Computed values

[LAK] ordered AlAs0.5Sb0.5 (space group R3m), +1% uniaxial strain parallel to [11-20]: elastic strain energy = 0.830 meV atom⁻¹, σ (uniaxial, tension positive) = 0.982 GPa
[WC] Mg2Si (space group Fm-3m), -1.2% uniaxial strain along [001]: elastic strain energy = 1.081 meV atom⁻¹, σ (uniaxial, tension positive) = -1.349 GPa
[PET-MAD-S 1.6 (machine-learned potential)] Ca3AlGa2Si2NbO14 (space group C2), +0.5% uniaxial strain parallel to [100]: elastic strain energy = 0.103 meV atom⁻¹, σ (uniaxial, tension positive) = 0.557 GPa
[DFT-PBEsol] chalcopyrite LiInTe2 (space group I-42d), +2.4% biaxial strain in the (110) plane, other dimensions held: elastic strain energy = 6.800 meV atom⁻¹, avg. in-plane stress (+ = tension) = 1.336 GPa
[DFT-PBEsol] calcium metagermanate perovskite (space group Pnma), -1.5% equibiaxial strain in (100): elastic strain energy = 5.477 meV atom⁻¹, avg. in-plane stress (+ = tension) = -5.728 GPa
[SOGGA11] tungsten triselenide (space group Pm-3m), +2.4% equibiaxial strain in (001) (remark: doubtful): elastic strain energy = 17.22 meV atom⁻¹
[r²SCAN+D3(BJ)] 1T-hafnium diselenide (space group P-3m1), -0.8% uniaxial strain parallel to [1-100]: elastic strain energy = 0.610 meV atom⁻¹, σ (uniaxial, tension positive) = -0.969 GPa
[PET-OMat-S (machine-learned potential)] zinc oxide (space group P3m1), -2.4% equibiaxial strain in (0001): elastic strain energy = 10.13 meV atom⁻¹, avg. in-plane stress (+ = tension) = -5.539 GPa
[MACE-MPA-0 (machine-learned potential)] Ti3Cu4 (space group I4/mmm), -0.5% uniaxial strain parallel to [001]: elastic strain energy = 0.149 meV atom⁻¹, σ (uniaxial, tension positive) = -0.691 GPa
[DFT-PBEsol] 3R-silver indium oxide, -2% uniaxial strain parallel to [11-20]: elastic strain energy = 2.470 meV atom⁻¹, σ (uniaxial, tension positive) = -2.728 GPa
[PBEsol+D3(BJ)] ordered GeS0.5Se1.5 (space group Cm), (001)-plane biaxial strain: -3.6%, cell clamped out of plane: elastic strain energy = 18.87 meV atom⁻¹, avg. in-plane stress (+ = tension) = -3.407 GPa
[MACE-MPA-0 (machine-learned potential)] Cd4BeTe5 (space group R3m), +2% axial strain along [0001] at fixed cross-section: elastic strain energy = 3.050 meV atom⁻¹, σ (uniaxial, tension positive) = 1.431 GPa
[non-SCC DFTB (tight binding)] moganite (silica), -1.5% equibiaxial strain in (100): elastic strain energy = 0.622 meV atom⁻¹, avg. in-plane stress (+ = tension) = -0.546 GPa
[GFN1-xTB (tight binding)] ordered Ga0.8Al0.2P0.8Sb0.2 (space group Imm2), -3% equibiaxial strain in (001): elastic strain energy = 13.96 meV atom⁻¹, avg. in-plane stress (+ = tension) = -3.344 GPa
[optB88-vdW] chalcopyrite copper gallium diselenide, +1% equibiaxial strain in (100): elastic strain energy = 0.936 meV atom⁻¹, avg. in-plane stress (+ = tension) = 0.633 GPa
[DFT-PBEsol] ordered Mg0.25Cd0.75Se0.25Te0.75 (space group P3m1), +1.5% uniaxial strain parallel to [11-20]: elastic strain energy = 0.826 meV atom⁻¹, σ (uniaxial, tension positive) = 0.544 GPa
[PET-OMAD-S (machine-learned potential)] AlB2-type hafnium diboride (space group P6/mmm), +3% axial strain along [11-20] at fixed cross-section: elastic strain energy = 14.59 meV atom⁻¹, σ (uniaxial, tension positive) = 15.45 GPa
[PET-OMAD-S (machine-learned potential)] Ti2TaW5 (space group C2/m), +1.5% equibiaxial strain in (001): elastic strain energy = 5.929 meV atom⁻¹, avg. in-plane stress (+ = tension) = 3.976 GPa
[PET-OMAD-S (machine-learned potential)] AgCd2GaTe4 (space group I-42m), +0.5% equibiaxial strain in (001): elastic strain energy = 0.230 meV atom⁻¹, avg. in-plane stress (+ = tension) = 0.227 GPa
[rigid-ion Morse (force field)] pyrite-type SnO2 (space group Pa-3), +2.25% shear strain between [110] and [001]: elastic strain energy = 2.139 meV atom⁻¹, shearing stress = 2.733 GPa
[bond-order (force field)] ZnTe (space group F-43m), +1.5% uniaxial strain along [111]: elastic strain energy = 1.297 meV atom⁻¹, σ (uniaxial, tension positive) = 1.007 GPa
[DFT-PBEsol] ordered Mg0.6Zn0.4S0.6Se0.4 (space group R3m), -2.25% axial strain along [1-100] at fixed cross-section: elastic strain energy = 3.489 meV atom⁻¹, σ (uniaxial, tension positive) = -2.222 GPa
[DFT-PBEsol] Ga5N2As2Sb (space group R3m), +1% biaxial strain in the (0001) plane: elastic strain energy = 1.730 meV atom⁻¹, avg. in-plane stress (+ = tension) = 1.487 GPa
[Stillinger-Weber (force field)] ordered Cd0.125Zn0.875Se0.25Te0.75 (space group Pmm2), -1.6% equibiaxial strain in (010): elastic strain energy = 4.371 meV atom⁻¹, avg. in-plane stress (+ = tension) = -1.634 GPa
[DFT-r2SCAN] arsenopyrite-type iridium pernitride, (010)-plane biaxial strain: +2.4%, cell clamped out of plane: elastic strain energy = 29.53 meV atom⁻¹, avg. in-plane stress (+ = tension) = 20.18 GPa
[MACE-MPA-0 (machine-learned potential)] LiScPtSn (space group F-43m), +3% equibiaxial strain in (001): elastic strain energy = 10.11 meV atom⁻¹, avg. in-plane stress (+ = tension) = 3.147 GPa
[PET-OMAD-S (machine-learned potential)] rock salt magnesium selenide, +2.4% uniaxial strain parallel to [001]: elastic strain energy = 3.668 meV atom⁻¹, σ (uniaxial, tension positive) = 2.316 GPa
[DFT-r2SCAN] BaMgB2O5 (space group C2), +1% biaxial strain in the (100) plane, other dimensions held: elastic strain energy = 1.162 meV atom⁻¹, avg. in-plane stress (+ = tension) = 1.387 GPa
[MACE-MPA-0 (machine-learned potential)] Li3Tl2Br5 (space group C2/m), +1% equibiaxial strain in (001): elastic strain energy = 0.610 meV atom⁻¹, avg. in-plane stress (+ = tension) = 0.331 GPa
[MACE-MPA-0 (machine-learned potential)] ZrCoZn (space group Cmcm), -1.6% uniaxial strain parallel to [001]: elastic strain energy = 1.993 meV atom⁻¹, σ (uniaxial, tension positive) = -2.617 GPa
[MACE-MPA-0+D3(BJ) (machine-learned potential)] Ag2GaBO4 (space group I-4), +1.5% equibiaxial strain in (001): elastic strain energy = 1.728 meV atom⁻¹, avg. in-plane stress (+ = tension) = 1.553 GPa
[DFT-PBEsol] Ba2CN2Br2 (space group C2/m), -1.5% equibiaxial strain in (001): elastic strain energy = 1.623 meV atom⁻¹, avg. in-plane stress (+ = tension) = -0.679 GPa